Relaxed structures from a DFT study of C on Si's site at the Si core of the basal 30° Shockley partial in SiC (P63mc)

They can include metastable forms and reference structures, such as a clean host or a free molecule. Learned potentials proposed many of the starting structures, and made any amorphous part.

The defect in the dipole's cell (C449Si447, charge -2), relaxed in r2SCAN:
896
Lattice="19.1785 -20.1684 -0.681 18.2296 20.1684 0.7312 0 0 12.3107" pbc="T T T"
Si 11.868 0.265 0.043
Si 20.827 -2.195 0.133
C 15.399 -0.331 0.085
C 27.577 0.589 0.088
C 17.266 -17.956 0.191
Si 20.832 -17.332 0.194
C 20.902 -5.348 0.242
Si 19.11 -4.727 0.23
C 19.06 -2.831 0.159
C 24.468 -2.754 0.185
Si 15.495 -2.219 0.193
Si 26.26 -2.077 0.205
C 15.552 -15.434 0.291
C 20.888 -15.44 0.252
Si 19.115 -14.812 0.265
C 19.146 -12.912 0.301
C 24.506 -12.924 0.322
Si 15.589 -12.292 0.333
Si 20.93 -12.29 0.3
C 15.594 -10.405 0.33
C 20.935 -10.394 0.307
Si 17.371 -9.774 0.307
Si 22.717 -9.759 0.327
C 17.363 -7.879 0.286
C 22.709 -7.854 0.318
Si 15.583 -7.263 0.3
Si 20.921 -7.24 0.285
C 15.564 -5.377 0.272
Si 13.783 -4.758 0.312
Si 24.492 -4.67 0.277
C 13.745 -2.865 0.275
Si 10.249 -2.318 0.335
C 13.809 -12.906 0.372
C 10.258 -10.398 0.429
C 26.29 -10.399 0.386
Si 12.038 -9.78 0.379
C 12.033 -7.897 0.357
Si 10.253 -7.289 0.417
Si 26.287 -7.205 0.392
C 10.249 -5.417 0.42
C 26.286 -5.293 0.359
Si 28.071 -9.764 0.451
C 28.067 -7.851 0.476
Si 8.478 -4.786 0.494
Si 29.892 -4.685 0.537
C 8.486 -2.908 0.532
C 31.669 -5.345 0.595
C 29.931 -2.785 0.594
Si 4.995 -2.219 0.646
Si 8.662 0.25 0.588
C 3.217 -2.846 0.661
Si 31.745 -2.183 0.686
C 5.07 -0.328 0.742
C 31.851 -0.292 0.83
Si 3.32 0.316 0.771
Si 35.411 0.326 0.835
Si 30.11 0.363 0.897
C 3.423 2.203 0.87
Si 7.047 2.787 0.932
C 8.847 2.116 0.984
C 30.206 2.249 1.032
Si 33.737 2.845 0.963
C 7.091 4.687 0.997
Si 5.303 5.338 0.967
Si 7.114 7.862 1.046
Si 28.485 2.953 1.133
Si 10.696 5.297 1.122
Si 32.02 5.37 1.075
C 10.692 7.214 1.128
C 28.485 4.809 1.159
Si 26.713 5.408 1.242
C 26.71 7.288 1.234
Si 12.472 7.854 1.207
Si 28.49 7.894 1.175
C 12.465 9.756 1.215
Si 24.928 10.394 1.228
C 24.928 12.276 1.222
Si 12.47 12.929 1.246
C 24.979 2.259 1.322
Si 12.522 2.786 1.349
C 12.498 4.685 1.257
C 23.18 4.753 1.323
Si 16.077 5.349 1.326
Si 21.405 5.372 1.341
C 16.053 7.246 1.283
C 21.385 7.263 1.309
Si 17.828 7.876 1.304
Si 23.157 7.89 1.284
C 17.818 9.765 1.291
C 23.151 9.771 1.264
Si 14.248 10.392 1.26
Si 19.596 10.399 1.291
C 14.251 12.293 1.279
C 19.601 12.291 1.297
Si 17.825 12.917 1.305
Si 23.158 12.907 1.267
C 17.85 14.804 1.336
C 23.172 14.789 1.298
Si 16.078 15.441 1.336
Si 21.407 15.431 1.333
Si 25.084 0.372 1.422
C 14.341 2.19 1.417
C 19.707 2.217 1.424
Si 17.918 2.837 1.423
Si 23.216 2.869 1.372
C 17.866 4.726 1.357
C 16.127 17.334 1.397
Si 17.917 17.967 1.413
C 23.359 -0.291 1.516
Si 19.814 0.322 1.531
C 17.994 19.859 1.491
C 18.066 -0.321 1.573
Si 14.454 0.298 1.598
C 19.928 -17.959 1.718
Si 18.163 -17.329 1.739
C 16.399 -2.847 1.732
C 21.742 -2.816 1.693
Si 18.156 -2.209 1.686
Si 23.515 -2.171 1.688
C 12.665 -0.353 1.692
C 18.216 -15.439 1.798
Si 16.448 -14.81 1.83
Si 21.793 -14.817 1.801
C 21.824 -12.914 1.838
Si 18.256 -12.292 1.844
C 18.262 -10.4 1.845
Si 20.041 -9.767 1.842
C 14.695 -7.883 1.848
C 20.033 -7.869 1.825
Si 18.25 -7.253 1.818
C 18.229 -5.363 1.781
C 23.591 -5.319 1.815
Si 16.444 -4.74 1.793
Si 21.789 -4.712 1.774
C 27.221 -2.721 1.815
Si 12.83 -2.235 1.806
C 16.475 -12.913 1.865
Si 12.927 -12.283 1.92
Si 23.61 -12.293 1.858
C 12.928 -10.403 1.91
C 23.612 -10.392 1.872
Si 14.704 -9.776 1.871
Si 25.395 -9.756 1.915
C 25.39 -7.842 1.919
Si 12.914 -7.27 1.884
Si 23.602 -7.221 1.859
C 12.895 -5.382 1.867
Si 11.114 -4.76 1.943
Si 27.197 -4.649 1.902
C 11.069 -2.834 1.949
Si 9.366 -9.781 1.976
C 9.362 -7.904 1.962
Si 7.589 -7.279 2.021
Si 28.967 -7.218 2.031
C 7.597 -5.404 2.043
C 28.978 -5.312 2.048
Si 5.836 -4.751 2.102
Si 7.663 -2.258 2.114
Si 29.054 -2.151 2.139
Si 32.578 -4.718 2.157
C 5.874 -2.858 2.159
C 32.624 -2.822 2.224
Si 2.344 -2.206 2.212
C 7.824 -0.368 2.191
Si 27.637 0.549 2.21
Si 34.425 -2.197 2.263
C 2.414 -0.314 2.288
Si 0.66 0.323 2.312
Si 6.02 0.291 2.271
C 29.243 -0.283 2.427
C 34.506 -0.305 2.361
Si 32.745 0.334 2.397
C 6.124 2.176 2.439
Si 4.341 2.821 2.427
C 32.841 2.22 2.498
C 4.396 4.715 2.49
Si 9.779 2.728 2.613
Si 31.094 2.862 2.568
C 9.792 4.648 2.626
C 31.125 4.749 2.619
Si 8 5.311 2.561
C 8.011 7.225 2.591
C 27.612 2.34 2.673
Si 29.37 5.403 2.694
C 29.377 7.284 2.706
Si 9.793 7.851 2.656
C 9.788 9.759 2.68
Si 11.57 10.395 2.745
Si 25.851 2.915 2.818
C 25.827 4.787 2.799
Si 13.395 5.329 2.798
Si 24.056 5.393 2.845
C 13.376 7.232 2.761
C 18.722 7.255 2.85
C 24.045 7.278 2.822
Si 15.154 7.867 2.81
Si 20.494 7.884 2.846
Si 25.82 7.897 2.779
C 15.144 9.76 2.805
C 20.486 9.769 2.828
C 25.816 9.772 2.759
Si 16.925 10.396 2.827
Si 22.263 10.4 2.808
C 11.569 12.303 2.77
C 16.93 12.291 2.839
C 22.266 12.288 2.808
Si 15.15 12.918 2.828
Si 20.494 12.915 2.836
C 26.08 -0.235 2.947
C 11.608 2.135 2.89
C 22.353 2.232 2.928
Si 15.239 2.824 2.946
C 15.192 4.713 2.865
C 20.527 4.736 2.892
Si 18.745 5.361 2.889
C 15.175 14.809 2.86
C 20.514 14.8 2.867
Si 18.746 15.437 2.885
C 18.79 17.329 2.942
Si 22.456 0.34 3.041
C 17.039 2.206 2.971
Si 20.576 2.848 2.95
C 15.408 -0.335 3.13
C 20.709 -0.31 3.088
Si 17.153 0.311 3.086
C 19.057 -2.832 3.239
Si 20.823 -2.197 3.212
C 17.265 -17.957 3.269
Si 20.833 -17.333 3.27
C 20.889 -15.441 3.33
Si 19.114 -14.813 3.343
C 15.565 -5.377 3.347
C 20.901 -5.35 3.32
Si 19.109 -4.728 3.308
C 13.746 -2.869 3.332
C 24.459 -2.779 3.26
Si 15.495 -2.223 3.258
Si 26.248 -2.109 3.27
Si 11.792 0.255 3.292
C 15.552 -15.435 3.368
C 13.809 -12.907 3.45
C 19.146 -12.913 3.379
C 24.504 -12.921 3.4
Si 15.589 -12.293 3.41
Si 20.93 -12.291 3.378
C 15.594 -10.405 3.405
C 20.935 -10.395 3.384
Si 17.371 -9.774 3.384
Si 22.717 -9.76 3.403
C 12.033 -7.897 3.434
C 17.364 -7.879 3.362
C 22.709 -7.856 3.394
Si 15.584 -7.264 3.377
Si 20.921 -7.242 3.362
C 26.286 -5.295 3.432
Si 13.785 -4.76 3.384
Si 24.486 -4.682 3.355
C 10.258 -10.396 3.507
C 26.29 -10.399 3.464
Si 12.038 -9.78 3.455
Si 28.072 -9.764 3.528
Si 10.253 -7.291 3.486
Si 26.287 -7.207 3.468
C 10.248 -5.419 3.491
C 28.068 -7.851 3.552
Si 8.475 -4.793 3.582
Si 29.893 -4.694 3.623
C 8.474 -2.919 3.642
Si 10.229 -2.317 3.596
C 31.671 -5.348 3.673
C 3.217 -2.845 3.733
C 29.933 -2.797 3.69
Si 4.996 -2.219 3.715
Si 31.744 -2.183 3.772
C 5.078 -0.327 3.786
Si 3.323 0.316 3.83
Si 8.591 0.264 3.836
C 31.839 -0.292 3.927
Si 35.413 0.326 3.912
C 3.425 2.203 3.945
Si 30.08 0.358 3.992
Si 7.033 2.804 4.019
Si 33.737 2.845 4.041
Si 5.299 5.342 4.045
C 8.813 2.139 4.08
C 30.197 2.238 4.106
C 7.084 4.698 4.076
Si 7.113 7.862 4.124
C 10.218 -0.507 4.156
Si 28.467 2.907 4.212
C 28.479 4.787 4.24
Si 10.698 5.298 4.197
Si 32.02 5.369 4.153
C 10.693 7.214 4.204
C 12.504 4.689 4.328
Si 26.713 5.408 4.319
C 26.71 7.289 4.312
Si 12.473 7.854 4.285
Si 28.489 7.897 4.254
C 12.465 9.755 4.293
C 23.15 9.774 4.343
Si 14.248 10.392 4.338
Si 24.928 10.396 4.305
C 24.929 12.278 4.298
Si 12.471 12.927 4.324
Si 23.158 12.908 4.343
C 25 2.263 4.383
Si 12.535 2.796 4.42
Si 23.226 2.866 4.443
C 17.865 4.725 4.435
C 23.181 4.753 4.399
Si 16.076 5.348 4.404
Si 21.405 5.372 4.419
C 16.053 7.245 4.361
C 21.385 7.264 4.387
Si 17.828 7.876 4.382
Si 23.155 7.894 4.362
C 17.818 9.765 4.369
Si 19.596 10.399 4.369
C 14.252 12.292 4.357
C 19.602 12.291 4.375
Si 17.825 12.917 4.383
C 17.85 14.804 4.415
C 23.172 14.79 4.371
Si 16.078 15.441 4.414
Si 21.407 15.432 4.409
Si 25.132 0.375 4.473
C 14.358 2.191 4.49
C 19.704 2.215 4.504
Si 17.915 2.835 4.502
C 16.126 17.334 4.474
Si 17.917 17.967 4.491
C 23.376 -0.284 4.577
Si 19.804 0.32 4.611
C 17.994 19.859 4.57
C 12.85 -0.369 4.749
C 18.048 -0.32 4.653
Si 14.539 0.297 4.661
C 19.929 -17.96 4.796
Si 18.163 -17.331 4.818
C 16.388 -2.843 4.811
C 21.741 -2.817 4.769
Si 18.148 -2.209 4.764
Si 23.514 -2.169 4.759
C 18.215 -15.44 4.876
Si 16.446 -14.811 4.909
Si 21.79 -14.813 4.88
C 16.474 -12.914 4.943
C 21.822 -12.911 4.916
Si 18.255 -12.293 4.922
Si 23.609 -12.293 4.936
C 18.261 -10.401 4.922
C 23.612 -10.392 4.95
Si 14.709 -9.782 4.949
Si 20.041 -9.768 4.92
C 14.706 -7.896 4.926
C 20.032 -7.869 4.903
Si 18.248 -7.253 4.895
Si 23.601 -7.227 4.936
C 12.929 -5.421 4.945
C 18.226 -5.363 4.859
C 23.587 -5.33 4.892
Si 16.439 -4.739 4.871
Si 21.789 -4.713 4.851
C 27.199 -2.728 4.892
Si 12.876 -2.262 4.881
Si 12.926 -12.283 4.998
C 12.929 -10.402 4.988
Si 25.396 -9.757 4.993
C 9.365 -7.897 5.041
C 25.39 -7.843 4.996
Si 12.931 -7.29 4.962
Si 11.154 -4.84 5.017
Si 27.191 -4.654 4.979
C 11.169 -3.01 5.018
Si 9.368 -9.778 5.056
Si 7.588 -7.281 5.1
Si 28.966 -7.221 5.11
C 7.589 -5.409 5.123
C 28.974 -5.317 5.128
Si 5.827 -4.757 5.18
Si 32.58 -4.72 5.235
C 5.842 -2.872 5.239
Si 7.6 -2.25 5.195
Si 29.022 -2.144 5.222
C 32.631 -2.826 5.302
Si 2.349 -2.206 5.29
Si 34.427 -2.197 5.341
C 7.613 -0.359 5.29
C 2.431 -0.314 5.365
C 34.514 -0.306 5.437
Si 0.665 0.322 5.39
Si 5.925 0.306 5.362
C 29.157 -0.262 5.513
Si 32.76 0.334 5.469
C 6.101 2.189 5.52
Si 4.331 2.832 5.506
C 32.84 2.219 5.574
Si 31.09 2.859 5.642
C 4.39 4.723 5.568
Si 8.002 5.311 5.637
Si 9.797 2.742 5.682
C 9.798 4.655 5.702
C 31.123 4.747 5.695
C 8.011 7.225 5.669
Si 9.794 7.851 5.734
C 27.588 2.368 5.772
Si 29.369 5.406 5.765
C 13.375 7.23 5.841
C 29.377 7.286 5.782
C 9.788 9.759 5.758
C 25.817 9.775 5.837
Si 11.57 10.395 5.823
C 11.569 12.303 5.848
C 10.244 -0.516 5.896
C 11.638 2.154 5.949
Si 25.838 2.927 5.897
C 15.19 4.713 5.946
C 25.82 4.795 5.878
Si 13.392 5.326 5.879
Si 24.052 5.398 5.923
C 18.722 7.254 5.927
C 24.043 7.282 5.899
Si 15.154 7.866 5.889
Si 20.495 7.883 5.924
Si 25.82 7.899 5.856
C 15.144 9.759 5.883
C 20.486 9.769 5.906
Si 16.925 10.395 5.905
Si 22.263 10.401 5.886
C 16.93 12.291 5.917
C 22.267 12.29 5.886
Si 15.151 12.918 5.906
Si 20.494 12.916 5.914
C 15.176 14.808 5.938
C 20.515 14.801 5.945
C 25.948 -0.286 6.03
C 22.362 2.23 6.004
Si 15.236 2.822 6.027
Si 20.581 2.847 6.026
C 20.529 4.735 5.969
Si 18.747 5.36 5.966
Si 18.747 15.438 5.963
C 18.792 17.331 6.02
Si 22.467 0.337 6.109
Si 27.588 0.552 6.133
C 17.037 2.206 6.054
C 15.401 -0.331 6.242
C 20.717 -0.31 6.163
Si 11.868 0.265 6.199
Si 17.152 0.311 6.186
C 17.261 -17.957 6.348
Si 20.831 -17.332 6.349
C 19.058 -2.833 6.314
C 24.434 -2.798 6.338
Si 15.495 -2.22 6.349
Si 20.824 -2.198 6.288
Si 26.21 -2.136 6.346
C 15.548 -15.437 6.447
C 20.888 -15.44 6.408
Si 19.114 -14.813 6.42
C 17.363 -7.879 6.442
Si 20.921 -7.243 6.44
C 15.565 -5.377 6.428
C 20.901 -5.351 6.397
Si 19.109 -4.728 6.385
Si 24.476 -4.693 6.432
C 13.746 -2.865 6.431
C 13.806 -12.909 6.529
C 19.146 -12.913 6.457
C 24.506 -12.923 6.478
Si 15.587 -12.294 6.489
Si 20.929 -12.291 6.456
C 15.593 -10.406 6.485
C 20.935 -10.395 6.462
C 26.29 -10.399 6.541
Si 12.038 -9.781 6.535
Si 17.371 -9.774 6.462
Si 22.716 -9.761 6.482
C 12.033 -7.897 6.513
C 22.709 -7.857 6.473
Si 15.583 -7.264 6.456
Si 26.286 -7.208 6.546
C 26.282 -5.296 6.512
Si 13.784 -4.758 6.467
Si 10.249 -2.318 6.49
C 10.259 -10.401 6.586
Si 28.072 -9.764 6.607
C 28.068 -7.851 6.631
Si 10.253 -7.289 6.573
C 10.249 -5.417 6.576
Si 8.478 -4.787 6.649
Si 29.894 -4.694 6.699
C 8.486 -2.909 6.687
Si 8.662 0.25 6.743
C 31.671 -5.348 6.751
C 3.216 -2.846 6.817
C 29.935 -2.798 6.76
Si 4.995 -2.22 6.801
Si 31.748 -2.188 6.846
C 5.07 -0.328 6.898
Si 3.319 0.316 6.927
C 31.869 -0.297 6.995
Si 35.405 0.325 6.994
C 3.423 2.203 7.025
Si 30.136 0.346 7.07
C 8.847 2.116 7.139
Si 7.047 2.788 7.088
Si 33.732 2.841 7.121
Si 5.303 5.338 7.123
C 30.196 2.239 7.183
C 7.091 4.688 7.152
Si 32.014 5.365 7.232
Si 7.114 7.862 7.202
Si 28.477 2.964 7.299
C 28.485 4.818 7.323
Si 10.696 5.297 7.278
C 10.692 7.214 7.283
Si 28.49 7.89 7.334
C 12.498 4.685 7.412
Si 26.71 5.414 7.398
C 16.054 7.246 7.439
C 26.708 7.291 7.389
Si 12.472 7.854 7.363
Si 23.155 7.894 7.441
C 12.465 9.756 7.371
C 17.818 9.765 7.447
C 23.15 9.773 7.421
Si 14.248 10.392 7.416
Si 19.596 10.399 7.446
Si 24.928 10.395 7.384
C 14.252 12.292 7.435
C 24.928 12.276 7.377
Si 12.471 12.927 7.402
Si 23.157 12.907 7.423
C 24.998 2.251 7.467
Si 12.522 2.786 7.504
Si 23.227 2.864 7.525
C 17.867 4.725 7.512
C 23.182 4.752 7.477
Si 16.078 5.349 7.482
Si 21.406 5.371 7.497
C 21.385 7.263 7.465
Si 17.829 7.876 7.46
C 19.601 12.291 7.452
Si 17.825 12.917 7.461
C 17.849 14.805 7.492
C 23.172 14.789 7.453
Si 16.077 15.441 7.492
Si 21.407 15.431 7.489
Si 25.079 0.352 7.584
C 14.341 2.189 7.572
C 19.711 2.216 7.581
Si 17.921 2.836 7.579
C 16.124 17.335 7.555
Si 17.915 17.968 7.57
C 17.99 19.859 7.649
C 18.071 -0.321 7.731
C 23.35 -0.297 7.679
Si 19.821 0.321 7.692
C 21.735 -2.821 7.85
Si 18.157 -2.21 7.843
Si 23.505 -2.18 7.842
C 12.666 -0.353 7.847
Si 14.454 0.298 7.753
C 19.927 -17.959 7.873
Si 18.162 -17.329 7.895
C 18.23 -5.363 7.937
Si 16.445 -4.74 7.949
Si 21.786 -4.716 7.931
C 16.4 -2.846 7.888
C 18.215 -15.439 7.953
Si 16.447 -14.811 7.985
Si 21.793 -14.817 7.956
C 16.475 -12.914 8.02
C 21.824 -12.914 7.993
Si 18.256 -12.293 7.999
Si 23.609 -12.293 8.014
C 18.262 -10.401 8
C 23.612 -10.392 8.028
Si 14.703 -9.777 8.027
Si 20.041 -9.767 7.998
C 14.694 -7.884 8.004
C 20.033 -7.869 7.982
Si 12.913 -7.27 8.04
Si 18.25 -7.253 7.973
Si 23.6 -7.227 8.017
C 12.895 -5.382 8.023
C 23.585 -5.331 7.974
C 27.204 -2.72 7.967
Si 12.83 -2.235 7.962
Si 12.924 -12.288 8.078
C 12.926 -10.406 8.066
Si 9.366 -9.782 8.132
Si 25.395 -9.757 8.071
C 9.362 -7.904 8.117
C 25.39 -7.844 8.075
Si 11.114 -4.76 8.098
Si 27.191 -4.65 8.057
C 11.069 -2.834 8.104
Si 7.589 -7.279 8.176
Si 28.966 -7.217 8.189
C 7.597 -5.404 8.198
C 28.975 -5.311 8.208
Si 5.836 -4.751 8.257
Si 32.576 -4.716 8.316
C 5.874 -2.858 8.314
Si 7.663 -2.258 8.269
Si 29.046 -2.151 8.302
C 7.824 -0.368 8.346
C 32.62 -2.821 8.388
Si 2.343 -2.205 8.367
Si 34.421 -2.197 8.423
C 2.413 -0.314 8.443
Si 6.02 0.291 8.426
C 34.499 -0.305 8.527
Si 0.659 0.323 8.468
Si 27.629 0.545 8.488
C 29.261 -0.29 8.615
Si 32.734 0.332 8.57
C 6.124 2.176 8.595
Si 4.341 2.821 8.582
C 4.396 4.715 8.645
C 32.834 2.217 8.657
Si 31.083 2.854 8.73
Si 8 5.311 8.716
C 8.011 7.225 8.746
Si 9.779 2.728 8.769
C 9.792 4.648 8.781
C 31.12 4.742 8.779
Si 9.793 7.851 8.812
C 9.788 9.759 8.836
C 27.614 2.356 8.862
Si 29.362 5.386 8.866
C 13.377 7.232 8.917
C 29.373 7.273 8.871
Si 25.82 7.895 8.936
C 25.816 9.77 8.916
Si 11.569 10.396 8.9
C 11.568 12.304 8.926
C 11.608 2.135 9.045
Si 25.854 2.917 8.978
C 15.192 4.713 9.021
C 20.53 4.735 9.049
C 25.826 4.788 8.953
Si 13.395 5.329 8.954
Si 18.747 5.359 9.045
Si 24.056 5.393 9
C 18.723 7.254 9.006
C 24.044 7.278 8.977
Si 15.154 7.867 8.966
Si 20.495 7.883 9.002
C 15.144 9.76 8.961
C 20.486 9.769 8.984
Si 16.925 10.396 8.983
Si 22.263 10.4 8.965
C 16.929 12.292 8.995
C 22.266 12.287 8.965
Si 15.15 12.919 8.984
Si 20.494 12.915 8.992
C 15.173 14.81 9.016
C 20.514 14.8 9.022
Si 18.746 15.437 9.04
C 26.059 -0.249 9.133
C 17.039 2.206 9.126
C 22.364 2.23 9.085
Si 15.239 2.823 9.101
Si 20.582 2.846 9.106
C 18.79 17.329 9.097
Si 17.155 0.31 9.243
Si 22.477 0.338 9.21
C 15.409 -0.335 9.285
C 20.723 -0.308 9.255
C 17.264 -17.956 9.424
Si 20.833 -17.333 9.424
C 19.06 -2.831 9.397
C 24.451 -2.784 9.413
Si 15.495 -2.223 9.414
Si 20.826 -2.196 9.371
Si 26.236 -2.114 9.43
Si 11.792 0.255 9.447
C 15.552 -15.435 9.523
C 20.889 -15.441 9.485
Si 19.115 -14.812 9.498
C 19.146 -12.912 9.534
Si 20.93 -12.29 9.533
C 20.935 -10.395 9.54
Si 17.371 -9.774 9.539
C 17.364 -7.879 9.518
Si 15.584 -7.264 9.533
Si 20.921 -7.241 9.52
C 15.565 -5.377 9.502
C 20.902 -5.349 9.479
Si 13.785 -4.76 9.54
Si 19.11 -4.727 9.465
Si 24.483 -4.684 9.509
C 13.746 -2.869 9.488
C 13.81 -12.908 9.605
C 24.504 -12.921 9.555
Si 15.589 -12.293 9.565
C 15.594 -10.406 9.56
C 26.29 -10.399 9.619
Si 12.037 -9.781 9.611
Si 22.717 -9.76 9.561
C 12.033 -7.898 9.59
C 22.709 -7.855 9.553
Si 10.253 -7.291 9.641
Si 26.287 -7.206 9.624
C 10.248 -5.42 9.646
C 26.284 -5.294 9.589
C 10.257 -10.398 9.663
Si 28.071 -9.764 9.684
C 28.067 -7.851 9.708
Si 8.475 -4.793 9.738
C 31.665 -5.343 9.831
Si 29.886 -4.683 9.787
C 8.474 -2.919 9.798
Si 10.229 -2.317 9.751
C 3.217 -2.846 9.888
C 29.915 -2.778 9.865
Si 4.996 -2.219 9.87
Si 31.73 -2.179 9.938
C 5.078 -0.327 9.941
Si 3.323 0.316 9.984
Si 8.591 0.264 9.991
C 31.808 -0.291 10.113
Si 35.413 0.326 10.07
C 3.426 2.203 10.099
Si 30.028 0.366 10.201
C 8.812 2.139 10.235
Si 7.033 2.804 10.174
Si 33.736 2.845 10.197
C 7.083 4.698 10.231
Si 5.299 5.342 10.2
C 10.218 -0.507 10.311
C 30.194 2.238 10.275
Si 32.02 5.367 10.308
Si 7.113 7.862 10.279
Si 28.449 2.852 10.424
C 28.467 4.751 10.428
Si 10.698 5.298 10.352
C 10.693 7.214 10.359
Si 12.473 7.854 10.44
Si 28.488 7.895 10.412
C 12.465 9.756 10.449
C 25.008 2.267 10.543
C 12.504 4.689 10.483
Si 26.712 5.395 10.481
C 16.053 7.245 10.517
C 21.386 7.262 10.543
C 26.711 7.28 10.469
Si 17.828 7.876 10.537
Si 23.158 7.89 10.519
C 17.818 9.765 10.524
C 23.151 9.771 10.499
Si 14.247 10.393 10.493
Si 19.596 10.399 10.524
Si 24.928 10.395 10.461
C 14.25 12.294 10.513
C 19.601 12.291 10.53
C 24.928 12.277 10.454
Si 12.468 12.93 10.48
Si 17.825 12.917 10.539
Si 23.158 12.908 10.499
C 23.173 14.79 10.526
C 14.358 2.191 10.644
Si 12.535 2.796 10.575
Si 23.234 2.864 10.601
C 17.865 4.725 10.59
C 23.186 4.751 10.555
Si 16.076 5.348 10.559
Si 21.408 5.371 10.575
C 17.85 14.804 10.57
Si 16.078 15.441 10.57
Si 21.408 15.432 10.564
C 16.127 17.333 10.631
Si 17.917 17.967 10.647
Si 25.194 0.39 10.669
C 19.705 2.216 10.658
Si 17.916 2.835 10.657
C 17.994 19.859 10.726
C 18.049 -0.319 10.809
C 23.422 -0.279 10.763
Si 14.539 0.297 10.815
Si 19.806 0.321 10.769
C 21.75 -2.811 10.928
Si 18.149 -2.208 10.92
Si 23.527 -2.162 10.919
C 12.849 -0.369 10.904
C 19.93 -17.959 10.951
Si 18.164 -17.33 10.972
C 18.216 -15.439 11.031
Si 21.79 -14.813 11.035
C 18.226 -5.362 11.015
Si 16.439 -4.738 11.027
Si 21.793 -4.709 11.009
C 16.389 -2.843 10.967
C 27.186 -2.723 11.048
Si 12.875 -2.262 11.036
Si 16.448 -14.81 11.063
C 16.475 -12.913 11.098
C 21.822 -12.911 11.071
Si 18.256 -12.292 11.077
Si 23.609 -12.293 11.092
C 12.929 -10.402 11.143
C 18.262 -10.4 11.078
C 23.613 -10.391 11.106
Si 14.709 -9.782 11.104
Si 20.041 -9.767 11.076
Si 25.396 -9.756 11.149
C 14.706 -7.896 11.081
C 20.032 -7.869 11.06
Si 12.93 -7.29 11.117
Si 18.248 -7.252 11.051
Si 23.602 -7.221 11.095
C 12.928 -5.421 11.1
C 23.592 -5.32 11.054
Si 27.188 -4.648 11.138
Si 12.927 -12.283 11.153
Si 9.367 -9.777 11.21
C 9.365 -7.896 11.196
C 25.391 -7.841 11.153
Si 11.154 -4.84 11.172
C 11.169 -3.01 11.173
Si 7.588 -7.281 11.255
Si 28.964 -7.219 11.266
C 7.589 -5.409 11.279
C 28.969 -5.315 11.285
Si 5.827 -4.757 11.336
Si 32.58 -4.718 11.391
C 5.842 -2.871 11.394
Si 7.6 -2.25 11.35
Si 2.35 -2.206 11.444
Si 28.975 -2.094 11.399
C 7.613 -0.359 11.445
C 32.63 -2.826 11.458
Si 34.427 -2.197 11.496
C 2.432 -0.314 11.52
Si 0.668 0.322 11.545
Si 5.925 0.306 11.518
C 34.513 -0.305 11.594
Si 32.757 0.336 11.629
C 6.101 2.189 11.675
C 32.843 2.221 11.731
Si 4.331 2.832 11.661
C 4.39 4.723 11.723
C 28.968 -0.169 11.765
Si 9.797 2.742 11.837
Si 31.095 2.863 11.801
Si 8.002 5.311 11.793
C 8.011 7.225 11.824
C 9.798 4.655 11.858
C 31.126 4.75 11.851
Si 29.371 5.404 11.923
C 29.378 7.284 11.937
Si 9.794 7.851 11.889
C 9.788 9.759 11.913
C 27.579 2.165 12.004
C 25.837 4.763 12.038
Si 13.392 5.326 12.034
C 13.375 7.23 11.996
Si 15.153 7.866 12.044
Si 25.822 7.896 12.011
C 15.143 9.76 12.038
C 25.817 9.772 11.992
Si 11.569 10.396 11.978
Si 22.263 10.4 12.042
C 11.568 12.304 12.004
C 22.267 12.289 12.042
C 10.243 -0.516 12.051
C 11.638 2.154 12.104
Si 25.853 2.881 12.072
C 15.19 4.713 12.101
C 20.529 4.735 12.125
Si 18.747 5.36 12.121
Si 24.062 5.382 12.079
C 18.722 7.255 12.083
C 24.049 7.271 12.055
Si 20.495 7.883 12.079
C 20.486 9.769 12.061
Si 16.924 10.395 12.06
C 16.929 12.291 12.072
Si 15.15 12.918 12.061
Si 20.494 12.916 12.069
C 15.176 14.808 12.093
C 20.516 14.801 12.1
Si 18.747 15.438 12.118
C 26.162 -0.16 12.234
C 17.036 2.206 12.208
C 22.361 2.232 12.159
Si 15.235 2.823 12.181
Si 20.58 2.847 12.181
C 18.794 17.33 12.175
C 20.72 -0.308 12.318
Si 17.149 0.312 12.339
Si 22.473 0.341 12.266
